{"formula": "SnMg4BaSb2", "sg": "R-3m", "case": "(10-14) slab", "xc": "r2SCAN meta-GGA", "surface energy γ [J/m2]": 0.44}
{"formula": "MoAs2Te2", "sg": "P63/mmc", "case": "(11-22) slab", "xc": "r2SCAN+rVV10", "surface energy γ [J/m2]": 0.94}
{"formula": "AlRe6Ti3", "sg": "Amm2", "case": "(010) slab", "xc": "DFT (PBEsol)", "surface energy γ [J/m2]": 3.08}
{"formula": "Y2C electride", "sg": "R-3m", "case": "(10-14) surface", "xc": "r2SCAN+D4", "surface energy γ [J/m2]": 1.04}
{"formula": "B4P4H16F4", "sg": "P1", "case": "(001) slab", "xc": "r2SCAN+rVV10", "surface energy γ [J/m2]": 0.19}
{"formula": "TlSn2Br5", "sg": "Pna21", "case": "(010) surface", "xc": "r2SCAN+rVV10", "surface energy γ [J/m2]": 0.22}
{"formula": "Sn3Ti3Sc2", "sg": "P63/mcm", "case": "(0001) slab", "xc": "r2SCAN meta-GGA", "surface energy γ [J/m2]": 0.97}
{"formula": "Pd3SeS2", "sg": "P42/mmc", "case": "(106) slab", "xc": "r2SCAN+rVV10", "surface energy γ [J/m2]": 0.95}
{"formula": "TaHf2Sc7N10", "sg": "P2/m", "case": "(301) slab", "xc": "r2SCAN meta-GGA", "surface energy γ [J/m2]": 1.53}
{"formula": "yttrium(III) sulfide", "sg": "P-4m2", "case": "(001) slab", "xc": "r2SCAN meta-GGA", "surface energy γ [J/m2]": 0.55}
{"formula": "Al5CoTe3O18", "sg": "C2/m", "case": "(31-1) slab, no spin", "xc": "r2SCAN meta-GGA", "surface energy γ [J/m2]": 1.57}
{"formula": "RuBaGe3", "sg": "I4mm", "case": "(101) slab", "xc": "r2SCAN meta-GGA", "surface energy γ [J/m2]": 0.89}